DFT results

gaseous Mo(OMe)4⁻, quartet, anion of: tetramethoxomolybdenum
functional: ωB97X-D3(BJ)
remark: a ground state's spin is unsure
net Hirshfeld charge on the Mo atom: 0.64 e
charge on each OCH3 ligand (Hirshfeld): -0.41 e
Hirshfeld spin density on Mo: 2.62
Hirshfeld spin population of each OMe group: 0.09